Simulation summary

With PET-MAD-S 1.6 (machine-learned potential), we obtain for a neutral Mg-on-Sn antisite (site 1 of 2) in Mg5AgSn4 [P4/mmm] (40-atom cell, from the pure elements) a defect formation energy of 0.0 eV. Calculations on a lithium-on-gold substitution (next to 12 Au) in NiAu3 [P4/mmm] (1 out of 24) with DFT-HSE06 yield a density of states within about 0.4 eV of the Fermi level of 0.418 states/eV per atom. With SG4, we obtain for an antimony-on-tellurium substitution (site 1 of 2) in ScInTe2 [R3m] (1 out of 14) (remark: doubtful: it includes the strain energy of another functional's geometry) a substitution energy of 1.0 eV. Calculations on MgTa3B8 [P6/mmm] with OFR2 yield a density of states within about 0.4 eV of the Fermi level of 0.236 states/eV per atom. Calculations on a (11-20) slab of MgY2GeO6 [R-3] (10.8 Å thick film) with DFT-HSE06 yield a mean distance to the nearest neighbour of 1.952 Å, a distance between the film's outermost nuclei of 10.00 Å and a shortest distance between two atoms of 1.809 Å. Calculations on Y5SnS4 [I4/m] with MACE-MPA-0 (machine-learned potential) yield an energy of formation of -1.7 eV per atom. With PBEsol+DMFT, we obtain for the (110) surface of LuCrO4 [I41/amd] (4.9 Å film) a largest lasting moment of a d shell in the paramagnet of 0.976 μB, a largest instantaneous moment of a d shell of 1.785 μB and a mass enhancement of the quasiparticles of 2.977. With HISS, we obtain for the (11-20) surface of PbMn2Cl6 [P-31m] (9.7 Å film) a net moment of 1.1 μB per atom. With optB88-vdW, we obtain for an arsenic-on-silicon substitution in SrAg2GeSi [I4mm] (1 out of 5) a density of states within about 0.4 eV of the Fermi level of 0.290 states/eV per atom. With SG4, we obtain for ordered Ta1.5Nb0.5Mo [P4/mmm] a theoretical band gap of 0.0 eV. With rMS-RPBEl, we obtain for a neutral vacant tin site (12-fold site) in Sr3Pd4Sn7 [P-1] (28-atom supercell, referenced to the pure elements) (remark: doubtful: it includes the strain energy of another functional's geometry) a defect formation energy of 1.2 eV. Calculations on a palladium-on-cobalt substitution in HfCoSi [Pnma] (1 out of 8) with DFT-PBEsol yield a substitution energy of 0.0 eV. Calculations on a neutral zinc-on-gold antisite in Ca2Au3Zn6 [P31m] (33 atoms per supercell) with DFT-r2SCAN yield a density of states within about 0.4 eV of the Fermi level of 0.389 states/eV per atom. With DFT-r2SCAN, we obtain for a freestanding sheet of ZnMoF6 an electron affinity of 6.0 eV. Calculations on the (001) surface of Y2Nb2C3 [C2/m] (10.9 Å film) with DFT-PBEsol yield a work function of 3.6 eV. With DFT-PBEsol, we obtain for a neutral niobium self-interstitial in Li2BaNb2O7 [I4/mmm] (24 atoms per supercell) (remark: doubtful: a label or description may not fit the structure that was computed) a theoretical widest gap near the Fermi level of 1.801 eV. With DFT-HSE06, we obtain for a (110) slab of TaVW4 [P4/mmm] (6.7 Å thick film) a theoretical band gap of 0.0 eV. With DFT-r2SCAN, we obtain for a neutral zinc-on-ruthenium antisite in Hf2RuZn [P4/mmm] (32-atom supercell, referenced to the pure elements) a defect formation energy of 1.2 eV. Calculations on a lithium-on-aluminum substitution in manganese aluminum [Pm-3m] (1 out of 16) with DFT-r2SCAN yield a density of states within about 0.4 eV of the Fermi level of 0.496 states/eV per atom, a spin polarisation near the Fermi level of -35.08 %, a net spin moment of the cell of 52.33 μB and a largest spin moment on one atom of 3.455 μB. Calculations on a sodium-on-bismuth substitution in α-dibismuth triselenide (1 out of 14) with SCAN+rVV10 yield a theoretical widest gap near the Fermi level of 0.659 eV and a theoretical gap between filled and empty levels of 0.017 eV. In the lab, undoped Bi2Se3 (tetradymite, R-3m) shows a band gap of 0.27 eV (298 K). Calculations on a (110) slab of LaScGa2 [Fm-3m] (12.5 Å thick film) with r2SCAN+SOC yield a work function of 3.5 eV. Calculations on a magnesium-on-manganese substitution (next to 6 Co and 2 Mn) in Mn4Co3 [R-3] (1 out of 16) with MACE-MPA-0 (machine-learned potential) yield a substitution energy of 0.8 eV. Calculations on a neutral vacant indium site (site 2 of 2) in Pt12PdIn3 [P4/mmm] (32 atoms per supercell) with DFT-PBEsol yield a density of states within about 0.4 eV of the Fermi level of 0.887 states/eV per atom. With DFT-HSE06, we obtain for a (311) slab of L12 MnPt3 [Pm-3m] (4.7 Å thick film) a net moment of 1.3 μB per atom.